{"compound": "SrPbO2", "space_group": "P2_1/m", "method": "r2SCAN+rVV10", "bulk modulus [GPa]": 79}
{"compound": "ZnInPTe", "space_group": "R3m", "method": "r2SCAN+rVV10", "bulk modulus [GPa]": 61}
{"compound": "barium disulfide", "space_group": "C2/c", "method": "r²SCAN", "bulk modulus [GPa]": 38}
{"compound": "TiRh4In3", "space_group": "Im-3m", "method": "r²SCAN", "bulk modulus [GPa]": 183}